compound; space group; case; method; remark; result; lab value
BiAuCa; P6_3mc; -; SevenNet-l3i5 (machine-learned potential); -; energy of formation -0.68 eV per atom; -
iron monoboride; Cmcm; -; DFT (PBEsol); -; net moment 0.56 μB per atom; FeB (FeB type, Pnma): saturation moment per atom 0.56 μB (bulk magnetic measurements)
Al3InAsSb3; Cm; biaxial ε_∥ = +1%, (001) plane; BLYP; -; calculated band gap 0.49 eV; -
B2 CoHf; Pm-3m; -; HSE06 hybrid DFT; -; "density of states within about 0.4 eV of the Fermi level 0.282 states/eV per atom; spin polarisation near the Fermi level 64.21 %; highest zone-centre vibration of the computed cell 193.8 cm⁻¹; largest spin moment on one atom 1.698 μB"; -
Mg4CdS4Se; I-4m2; biaxial ε_∥ = -3%, (110) plane; optB86b-vdW; -; volume 23.4 Å³ per atom; -
BiYCsH; P3m1; keeping the CsInBiH lattice; r2SCAN meta-GGA; -; static permittivity 8.0; -
PtIrMnV; Pmmm; -; r2SCAN meta-GGA; doubtful; net moment 0.55 μB per atom; -
WMoHg2O8; C2; -; r²SCAN+D3(BJ); -; mean electron mass 0.81 electron masses; -
InGa5ScSb7; R3m; on the lattice of InGa5AlSb7; HSE06 hybrid DFT; -; calculated band gap 0.76 eV; -
HfMoZrCN2; Cmcm; at 8 GPa; DFT (PBEsol); -; volume 11.0 Å³ per atom; -
YSi2TaO8; I-4; -; r²SCAN-L; -; hole mass (harmonic mean over directions) 1.663 m_e; -
CaMgPO4F; C2/c; -; MACE-MPA-0 (machine-learned potential); -; volume 11.9 Å³ per atom; -
α-magnesium antimonide; -; [0001] axis strained uniaxially by +1.5%; DFT (PBEsol); doubtful; lattice thermal conductivity along the c axis at 300 K 1.769 W/(m K); Mg3Sb2 (P-3m1): thermal conductivity 1.4 W/(m K) (300 K, lattice part, undoped p-type, approximate)
AlZn2PdLa; Imm2; -; r2SCAN meta-GGA; -; bulk modulus 85 GPa; -
InGa4As3Sb2; R3m; -; SevenNet-l3i5 (machine-learned potential); -; lowest optical phonon at the zone centre (negative if imaginary) 32.15 cm⁻¹; -
Al2Ga2Ba2Se5S3; P1; -; DFT-LDA; doubtful: it includes the strain energy of another functional's geometry; energy of mixing from BaGaAlS4 and BaGaAlSe4 in the P4/nbm structure 5.252 meV/atom; -